First-principles data

SevenNet-l3i5 (machine-learned potential) run on RbNbS3 [Amm2] finished: ΔH_f = -0.96 eV per atom
PBE run on Ga3SbBi2 [P3m1] finished: ΔH_f = -0.05 eV per atom
PET-OMat-S (machine-learned potential) run on Al5InP4As2 [Cm] finished: ΔH_f = -0.50 eV per atom
PBE run on CdGeNAs [P3m1] finished: ΔH_f = 0.14 eV per atom
BLYP run on ScTaPd2Ge2 [R3m] finished: ΔH_f = -0.54 eV per atom
rVV10 run on InAl4AsSb4 [R3m] (remark: doubtful: it includes the strain energy of another functional's geometry) finished: ΔH_f = -0.19 eV per atom
PET-MAD-S 1.6 (machine-learned potential) run on Cu3BrI2 [Cc] finished: ΔH_f = -0.34 eV per atom
LDA run on HfZrTiN3 [P3m1] (remark: doubtful: it includes the strain energy of another functional's geometry) finished: ΔH_f = -2.16 eV per atom
PBE run on Li2BiNbS6 [R3] finished: ΔH_f = -0.60 eV per atom
r2SCAN run on ordered Ge0.25Si0.75C [Cm] (remark: doubtful: it includes the strain energy of another functional's geometry) finished: ΔH_f = -0.18 eV per atom
PBEsol+D3 run on RbZn2BO3H2 [R32] (remark: doubtful: it includes the strain energy of another functional's geometry) finished: ΔH_f = -1.36 eV per atom
PBEsol run on Al2CO [P-6m2] finished: ΔH_f = -1.22 eV per atom
PBE+U run on LiFeS2O8 [P2_1] finished: ΔH_f = -1.96 eV per atom
SevenNet-0 (machine-learned potential) run on V2SSeTe2 [Cm] (remark: doubtful: it includes the strain energy of another functional's geometry) finished: ΔH_f = -0.55 eV per atom
r2SCAN run on fluorite-type Al2Cu (remark: doubtful: it includes the strain energy of another functional's geometry) finished: ΔH_f = -0.20 eV per atom [measured: Al2Cu (I4/mcm): formation enthalpy -9.75 kcal/mol (298 K)]
PBE+U run on TbGd2Pd [Pnma] finished: ΔH_f = -0.43 eV per atom